DFT results

an As2Hf3S3(10-10) slab (P-62m) (12.4 Å thick) was studied in PBE, where its calculated VBM–CBM gap equals 0.00 eV.

ordered Ga0.8Al0.2P (Imm2) was studied in HSE06@PBE, where its calculated VBM–CBM gap equals 2.30 eV.

The point defect S_P in AsBaPPd2 (P4/mmm) (S doping level: 25%) was studied in PBEsol, where its lattice constant a equals 4.237 Å, its average bond length at the dopant site (5 nearest neighbors) equals 2.558 Å and its ΔV/V (per-atom volumes) equals -0.565 %.

The (010) surface of YScInN3 (Imm2) (9.5 Å film) was studied in PET-OMAD-S (machine-learned potential), where its surface formation energy equals 0.97 J/m².